## CH3OH/Ir(111) with 3.1 acac nm⁻² preadsorbed, 1.61 nm² cell, acac: acetylacetonate
r2SCAN+rVV10//rev-vdW-DF2 results
remark: the same calculation in rev-vdW-DF2 missed its lab check on clean surfaces; the layer has a lower arrangement that the search missed; the search may have missed a lower arrangement of the layer; the clean surface's cell may differ in width; it binds differently on the clean surface
change in adsorption energy relative to the clean surface (positive = weaker binding): 0.38 eV

## HfZrO4 (HZO) (space group Pc, No. 7), La_Hf–V_O complex, polar orthorhombic phase, Hf and Zr in alternate (001) planes, charge +2, spin 1/2, on the O site with 2 Hf and 1 Zr at a mean 2.11 Å, about C1 symmetry, nucleus: La with 8 O at 2.28 to 3.24 Å, part of the defect, 4.7 Å from the atom with the most spin
r2SCAN on HSE06 geometries results
remark: the defect's images may have set the spin's place; the isotropic part lacks core polarization
¹³⁹La Fermi contact hyperfine coupling: 42.7 MHz
lanthanum-139 axial hyperfine parameter b (with A∥ = a + 2b): 20.6 MHz

## polar o-phase (Pca21) Hf0.5Zr0.5O2 (111) layer between two grounded Ir (111) contacts, 6 cation planes thick, ordered alloy, fcc Ir strained to fit the film, abrupt single-domain model, polarization counted from cubic fluorite, polarized from bottom to top, with one O vacancy just above cation plane 1 from the bottom (by its place in the cubic fluorite), on a site that is fourfold in the bulk, one per 45 Å², neutral cell, planes counted from the interface that the polarization points away from
r2SCAN+rVV10 results
remark: not checked against measurements
layer-averaged cation Bader charge (cation layer 1): 2.52 e
layer-averaged cation Bader charge (cation layer 2): 2.66 e
layer-averaged cation Bader charge (cation layer 3): 2.67 e
layer-averaged cation Bader charge (cation layer 4): 2.67 e
layer-averaged cation Bader charge (cation layer 5): 2.67 e
layer-averaged cation Bader charge (cation layer 6): 2.55 e

## Nb3Al (space group Pm-3n), free-standing 1.76 nm thick (100) film, 13 atomic layers, both faces Al/Nb-terminated
PBEsol + non-self-consistent spin-orbit coupling on rescaled r2SCAN geometries results
remark: functionals differ widely on its moments
electronic density of states at the Fermi energy, N(E_F): 1.23 states/(eV atom)

## water-induced Si–H bond rupture in SiH(GeH3)(OH)–H, a cluster model for SiGe, in aqueous solution, associative reaction in pure water with 3 more waters included explicitly
DLPNO-CCSD(T)/CBS//B3LYP-D4 plus ωB97M-V/SMD solvation results
remark: this method missed its lab check
maximum Gibbs energy rise from the reactants or any minimum to a later transition state at 25 °C: 116.6 kJ/mol
log10 k (Eyring, per bond, k in s⁻¹, 25 °C, pure water): -7.6

## (Mg, Si)-codoped w-GaN with Mg on 16.7% and Si on 16.7% of cation sites, (0001) film, equibiaxial strain -2%, one SQS realization (Ga32Mg8Si8N48), lowest unconstrained path found for polarization switching in 48 f.u.
HSE06 on r2SCAN+rVV10 geometries results
remark: not checked against measurements
ferroelectric switching barrier: 105.3 meV per formula unit

## free-standing (11-20) film of 8 cation layers cut from hexagonal (P-3m1) La2O3, Miller indices referred to a 3.9 × 3.9 × 6.1 Å cell, 2 H2O adsorbed per 41 Å² surface cell on each side
r2SCAN+rVV10 results
remark: not checked against measurements
layer-averaged bond length for cation layer 1 (layer 1 outermost, both faces averaged): 2.480 Å
layer-averaged bond length for cation layer 2 (layer 1 outermost, both faces averaged): 2.466 Å
layer-averaged bond length for cation layer 3 (layer 1 outermost, both faces averaged): 2.439 Å
layer-averaged bond length for cation layer 4 (layer 1 outermost, both faces averaged): 2.447 Å

## hydroxyl-terminated monoclinic HfO2(-111) with 2.3 terminal and 2.3 bridged OH per nm², band of the bend of OH bonded to two Hf (the 4th highest in wavenumber of 4 such; one mode per cell) at the reacting site after the step O-H* + SiH3(NSi2H6) → O-SiH3* + disilazane, supercell cross-section 1.3 nm²
rev-vdW-DF2 results
remark: such values missed their lab check in r2SCAN+rVV10; the product may have lower forms
harmonic normal-mode frequency: 674 cm⁻¹

## shorted capacitor of wurtzite Al0.67Sc0.33N (0001) between a platinum (111) bottom electrode and a tungsten (110) top electrode, 8 cation planes thick, ordered alloy with zigzag chains of the rarer cation, fcc Pt and bcc W strained to fit the film, abrupt single-domain model, polarized away from the top interface, at the interface that the polarization points away from
r2SCAN+rVV10 results
remark: not checked against measurements; an electrode reconstructed
N_contacts/A for Sc(film)–W(electrode): 15.7 per nm²
smallest interatomic separation between film-side Sc and electrode-side W: 2.71 Å
average Sc(film)–W(electrode) contact distance: 3.31 Å

## substitutional defect Nb_Se in an unsupported 2H-MoSe2 sheet one monolayer thick
r2SCAN+rVV10 results
remark: not checked against measurements
E_f(q=0) relative to bcc Nb and solid Se: 4.06 eV

## NaCl-type Al0.67Sc0.33N with 4.17% Zn and 4.17% Hf substitution on the cation sublattice, stress-free, Al28Sc16Hf2Zn2N48 SQS supercell, one configuration
r2SCAN+rVV10 results
effective CN of Al: 5.8
mean Al bond length: 2.078 Å
effective CN of Sc: 5.9
mean Sc bond length: 2.170 Å
effective CN of Zn: 5.7
mean Zn bond length: 2.189 Å

## reaction Mo((CH3)3CN)2(N(CH3)2)2* → Mo((CH3)3CN)2(CH3NCH2)(N(CH3)2)* + H* on Mo(110) precovered with 14.3 Si per nm², cell cross-section 1.75 nm^2
optB88-vdW//rev-vdW-DF2 results
remark: the same calculation in rev-vdW-DF2 missed its lab check on clean surfaces' barriers
transition-state energy relative to the gas-phase reactant: -0.37 eV

## near-interface Al-O bond (regular, non-defective) in the Al2O3/In0.5Ga0.5As(001) stack with the As-terminated substrate, 1.0 Å into the amorphous Al2O3 from interface 1, the upper As-terminated (001) face of In0.5Ga0.5As against Al2O3, total charge 0, reaction: Al-O + HCl → Al-Cl + H-O
r2SCAN + transition-state theory with a kT/h prefactor results
remark: one path at one site in one model; the bonds that change differ from those named; an end point may not be fully relaxed; more than one step, with one saddle converged; not checked against measurements
log10 of the ZPE-corrected reverse rate constant in s⁻¹ at 125 °C: -9.4
log10 of the ZPE-corrected reverse rate constant in s⁻¹ at 400 °C: -0.1

## 4H-silicon carbide, Mg_Si–V_Si complex, Si(k) and Si(k) sites, total magnetization 0 μ_B (q = 0) and 1 μ_B (q = -1), metastable structure at q = -1
HSE06 + one-dimensional multiphonon theory results
remark: the same atoms are lower as another defect; the spin is unsure; may be a broken-symmetry spin state; from an extrapolated curve; other routes probably dominate; such values missed their lab check badly, and real capture can be far faster
direct nonradiative multiphonon hole capture cross section at room temperature, initial charge state -1: 3e-20 cm²
direct nonradiative multiphonon hole capture cross section at T = 150 K, initial charge state -1: 2.9e-20 cm²
direct nonradiative multiphonon hole capture cross section at T = 450 K, initial charge state -1: 6.3e-20 cm²
C_p (300 K, direct multiphonon capture, defect charge q = -1 before capture): 2.8e-13 cm³/s
thermal activation energy of σ_p near 300 K, hole capture by the defect in charge state -1: 0.03 eV

## amorphous In-Ga-Zn oxide (In:Ga:Zn = 1:3:2), O atom (bonded to 2 Ga and 2 Zn; 3.65 Å from the defect) at an O vacancy (charge +2; the missing O was bonded to 2 Ga and 1 Zn; nearest metals Ga at 1.9 Å, Zn at 2.6 Å, Ga at 2.6 Å, Ga at 3.3 Å and Zn at 3.4 Å)
HSE06 on r2SCAN geometries results
remark: such values missed their lab check; a learned potential made the glass
C_Q(¹⁷O): 2.65 MHz

## H3PO4-aided aqueous reaction of water with the SiGe model cluster Ge(OH)3-SiH3 that breaks the Ge–Si bond, extra explicit H2O: 3, etchant: 1 mol/L, pathway: direct, no adduct
ωB97M-V/SMD//B3LYP-D4 results
remark: this method missed its lab check; the change with temperature is unreliable; ωB97M-V's barriers for Ge and SiGe are far above those from measured etch rates
maximum Gibbs energy rise from the reactants or any minimum to a later transition state at 80 °C: 193.0 kJ/mol
log10 of the pseudo-first-order Eyring rate constant per bond in s⁻¹ at 80 °C and 1 mol/L etchant: -15.7
maximum Gibbs energy rise from the reactants or any minimum to a later transition state at 160 °C: 209.2 kJ/mol
log10 of the pseudo-first-order Eyring rate constant per bond in s⁻¹ at 160 °C and 1 mol/L etchant: -12.3

## HfSiO4 (space group I41/amd), Al on Si's site next to Al on Si's site, charge -1, spin 1/2, about Cs symmetry, nucleus: Si with 4 O at 1.62 to 1.63 Å, 3.95 Å from the atom with the most spin
PBEsol on HSE06 geometries results
remark: this charge is never the stable one; the isotropic part lacks core polarization
²⁹Si isotropic hyperfine coupling constant: 0.67 MHz
axial spin-dipolar term b of the ²⁹Si A-tensor (A∥ = a_iso + 2b): -0.13 MHz

## CpHf(NMe2)3 adsorbed on clean Pd(111), molecular adsorbate, areal density 0.95 nm⁻²
r2SCAN+rVV10 results
remark: this method missed its lab check
E_ad (negative values indicate attraction to the surface): -3.00 eV

## gas-phase reaction of Si(CH3)3(N(CH3)2) with PH3 giving CH3Si(CH3)2PH2 and HN(CH3)2
ωB97X-D3(BJ) results
ΔS of reaction at 1 bar and 298 K: 20.5 J/(mol K)
ZPE contribution to the enthalpy of reaction: 10.3 kJ/mol

## periodically repeated stack of (100)-oriented TiO2 and HfO2 layers on a common anatase lattice, 2 and 2 cation planes in turn, stress-free, space group Pmna
r2SCAN+rVV10 results
remark: not checked against measurements; functionals give different space groups
effective coordination number (ECN) of hafnium: 5.9
maximum Hf displacement from the ideal position: 0.04 Å
maximum O displacement from the ideal position: 0.10 Å

## encounter complex in the gas-phase protolytic reaction of VCl4 with H2O2 yielding V(OOH)Cl3 and HCl, 2S+1 = 2
r2SCAN-D4//ωB97X-D3(BJ) results
remark: not checked against measurements
relative enthalpy at 298 K (vs. separated reactants): -37.7 kJ/mol

## bare Rh(111) surface, band of the up-and-down vibration of H bonded to three Rh (one mode per cell) at the reacting site before the step NMe2* + H* → HNMe2 (earlier: HNMe2 dissociates at a bond to H), supercell cross-section 1.0 nm²
PBEsol results
remark: not checked against measurements
IR intensity per cell with the field normal to the surface: 0.0 km/mol

## antisite rhodium on the aluminum sublattice of RhAl at 4.3 Å depth from the Al/Rh-terminated (110) surface
rev-vdW-DF2 results
Δz of Rh from the topmost clean-surface atoms (positive outward): -4.29 Å
distance of Rh from the ideal lattice position: 0.02 Å
d_Rh–Rh (Rh atom to closest Rh): 2.61 Å
nearest Rh–Al separation: 2.94 Å
Rh Bader charge: -0.32 e
maximum atomic displacement d_max in the host: 0.09 Å

## amorphous In-Ga-Zn oxide (In:Ga:Zn = 4:1:1), O atom (neighbours In at 2.15 Å (which has 6 O), In at 2.18 Å (6 O), Zn at 2.20 Å (5 O), In at 2.24 Å (6 O)), defect-free, quenched sample 6, 1 eV broadening, energy scale calibrated to ZnO's measured peak
r2SCAN with a full core hole results
remark: not checked against measurements; a learned potential made the glass
oxygen K-edge photoabsorption cross section at peak 1 of 2: 1.41 Mb
O K-edge XAS peak cross-section (peak 2 of 2): 0.83 Mb

## diffusion of the Al self-interstitial along the coincidence interface of IrAl(110) with O-terminated α-quartz SiO2(0001), 10:6 supercell match, relative rotation 0°, with the strain (1.4% and -0.6%) applied to SiO2
RPBE results
remark: the same calculation in r2SCAN missed its lab check; an idealized interface
activation energy for migration along [001]: 2.19 eV
activation energy for migration along [1-10]: 1.90 eV
migration barrier along the easiest direction, referenced to bulk: 1.40 eV
migration barrier in the easiest direction minus the bulk's, plus the segregation energy: -7.75 eV

## amorphous phase of In-Ga-Zn-O with 5:1:6 cation stoichiometry, Zn atom (bonded to 4 O at 1.88 to 2.02 Å), sample 6, generated by quenching, no defect introduced
r2SCAN with semicore states results
remark: such values missed their lab check; a learned potential made the glass
⁶⁷Zn quadrupolar coupling constant C_Q: 25.9 MHz

## antipolar orthorhombic (Pbca) ZrO2 with La on 3.12% of the cation sites, Sc on 3.12% of the cation sites and compensating vacancies on 1.56% of the O sites, stress-free, one quasi-random Zr30LaScO63 cell
PBEsol results
remark: not checked against measurements
calculated band gap E_g (counting any defect levels): 3.5 eV

## RuO4* → RuO3* + O* on Ru(0001) precovered with 5.9 CO/nm², cell cross-section 1.02 nm^2
harmonic transition-state theory on r2SCAN+rVV10//rev-vdW-DF2 results
remark: the same calculation in rev-vdW-DF2 missed its lab check on clean surfaces' barriers; may be too fast, as any rise to the separated fragments isn't counted
log10 of the probability of reaction per impinging gas molecule at 300 °C, provided the layer does not block it: 0.0

## Ti2N (space group P42/mnm), V migration by the vacancy mechanism, on Ti's site, paired with a vacancy of Ti
r2SCAN results
remark: this method missed its lab check
diffusion activation energy at constant vacancy concentration: 2.58 eV

## β-Si3N4(0001) with surface densities of 6.0 nm⁻² for NH2 and 6.0 nm⁻² for NH, band of the antisymmetric Si-O stretch of O bonded to C and Si (mixed with the skeletal bend at Si bonded to C, N and two O; one mode per cell) at the reacting site after the step N-H* + Si(nPr)(OMe)3 → N-Si(nPr)(OMe)2* + MeOH, supercell cross-section 1.5 nm²
rev-vdW-DF2 results
remark: not checked against measurements; the product may have lower forms
IR intensity per cell with the field normal to the surface: 5.8 km/mol

## Si2Cl6* → 2 SiCl3* on Si-terminated CoSi2(111) with 5.4 CH2CHCH2/nm² preadsorbed, cell cross-section 1.12 nm^2
harmonic transition-state theory on rev-vdW-DF2 results
remark: this method missed its lab check on clean surfaces' barriers; the surface itself rearranges; no saddle, and the path may rise further; may be too fast, as any rise to the separated fragments isn't counted
base-10 logarithm of the forward reaction rate constant in s⁻¹ at 200 °C: -10.6
base-10 logarithm of the forward reaction rate constant in s⁻¹ at 300 °C: -6.2
base-10 logarithm of the forward reaction rate constant in s⁻¹ at 400 °C: -3.1
log10 of the probability of reaction per impinging gas molecule at 300 °C, provided the layer does not block it: -18.5

## 4H-SiC(1-100) with an overlayer of SiO2, C atom (bonded to 3 Si at 1.78 to 1.80 Å; 3.3 Å from the defect's centre; 1.2 Å into the 4H-SiC from the interface) at interstitial C (charge 0; 1.1 Å into the amorphous SiO2 from the interface) in a stack
HSE06 ΔSCF results
remark: atoms' shifts narrowly missed their lab check; one small model of the interface
ΔE_B(C 1s) relative to the same atom in the defect-free system: -3.26 eV